wurtzite GaN doped with 41.7% Sc on the cation sites, with the dopants aligned in continuous columns along the c axis, σ = 0, Ga28Sc20N48 supercell by r2SCAN+rVV10 => average Born effective charge of Ga perpendicular to the c axis 2.74 e, mean Z*_zz of Ga (z ∥ c) 2.76 e, average Born effective charge of Sc perpendicular to the c axis 3.07 e, mean Z*_zz of Sc (z ∥ c) 3.29 e, average Born effective charge of N perpendicular to the c axis -2.88 e, mean Z*_zz of N (z ∥ c) -2.98 e
gaseous WI2, name: tungsten diiodide by ωB97M-V//ωB97X-D3(BJ) (remark: not checked against measurements; probably a little low, as the bonds to iodine come out too short) => vertical EA 1.93 eV, vertical detachment energy of the anion 2.36 eV
the reaction CCHC(CC)CHCHCC* → CCHCCHCHCC* + C2* on Ru(0001) by optB88-vdW//rev-vdW-DF2 (remark: not checked against measurements) => ΔE_rxn (species adsorbed separately) 0.16 eV
a-SiC:H (42 at.% H, Si40C44H60), reaction Si-C + HF → Si-F + H-C of one molecule with one Si-C bond, at one 1.92 Å bond picked as typical, with the attacked Si bonded to 4 C, and the leaving C to 2 H and 2 Si at angles of 103°, 109° and 120° to the bond, with the molecule beside it, before it reacts by r2SCAN+rVV10 (remark: the glass is a bond-switching model) => d(Si–C) between the attacked and leaving atoms 1.93 Å, internuclear distance r between the attacked silicon and the fluorine of the attacking molecule 3.24 Å, d(F_molecule–H_transferred) 0.99 Å, separation between the departing carbon and the hydrogen being transferred 2.66 Å
amorphous In-Ga-Zn oxide (In:Ga:Zn = 10:1:1), O atom (bonded to 2 In and 1 Ga; 3.04 Å from the defect) at an O vacancy (charge 0; the missing O was bonded to 2 In and 1 Zn; nearest metals In at 1.7 Å, In at 1.9 Å, Zn at 2.1 Å, In at 3.4 Å and In at 3.5 Å) by HSE06 on r2SCAN geometries (remark: such values missed their lab check; a learned potential made the glass; it may ionize in a larger cell) => ¹⁷O QCC (C_Q) 3.94 MHz
one Pt atom on a free-standing h-BN sheet, one layer thick, with a 21.8° grain boundary built from 5-7 dislocation cores with N-N bonds, landing site when arriving from above, periodic 96-atom sheet by HSE06+rVV10 on r2SCAN+rVV10 geometries (remark: the cell has a second, opposite boundary) => E_HOMO vs. vacuum level on the side with the atom -5.79 eV, lowest unoccupied molecular orbital (LUMO) energy with respect to the vacuum on the atom's side of the sheet -2.64 eV
pristine surface of amorphous InGaZnO4, surface O atom (bonded to Ga, and to Al of the adsorbate; 0.4 Å below the adsorbate-free surface's top heavy atom) beside the adsorbed product of the step AlMe2* → AlMe* + Me* (earlier: AlMe3 monomer dissociates at its bond to Me), areal coverage of 0.86 per square nanometer by r2SCAN+rVV10 (remark: one small patch, and a learned potential made the glass; the product may have lower forms) => bond length d(O-Ga) 1.78 Å, O–Al bond length to the adsorbate 1.69 Å
wz-Al0.75Sc0.25N with a cation-site B concentration of 8.33%, (0001) film, +3% biaxial strain, one Al32Sc12B4N48 SQS by r2SCAN+rVV10 => mean Al charge state from Bader partitioning, positive for electron loss 2.49 e, mean B charge state from Bader partitioning, positive for electron loss 2.24 e, mean Sc charge state from Bader partitioning, positive for electron loss 1.90 e, mean N charge state from Bader partitioning, positive for electron loss -2.32 e
gaseous dicarbonyl(cyclopentadienyl)(ethyl)ruthenium (RuCpEt(CO)2), Ru atom (bonded to 8 C), isolated molecule by HSE06 ΔSCF on r2SCAN+rVV10 geometries (remark: its lab check passed, but lacked some of these elements; its calibration, in a metal, may not carry over; less sure for a transition metal in a compound) => binding energy E_b of the ruthenium 3d5/2 level with respect to the vacuum level on a scale anchored to one measured peak 287.19 eV
TiN(100) (clean surface), reaction BuNH2 → C4H10N* + H* (by C-H scission, with the H going to the surface's N; BuNH2 = butylamine), A = 1.16 nm² per cell by optB88-vdW//r2SCAN+rVV10 (remark: not checked against measurements) => adsorbed-product state energy with respect to the isolated reactants 0.02 eV
the gas-phase dissociation OSiMe3⁺ (rearranged) → SiMe3 + O⁺, parent molecule: trimethylsiloxyl radical by ωB97M-V//ωB97X-D3(BJ) (remark: not checked against measurements; unsure, as CCSD(T) disagrees) => dissociation energy at 0 K 12.90 eV
isolated Mn⁰–Os⁰ atom pair, lowest state found, E(AB) − E(A) − E(B) by scalar-relativistic Hartree-Fock (remark: not checked against measurements; lacks spin-orbit coupling, which matters here) => interatomic potential at 1.6 Å 12.54 eV, interatomic potential at 1.8 Å 6.484 eV, interatomic potential at 2 Å 3.000 eV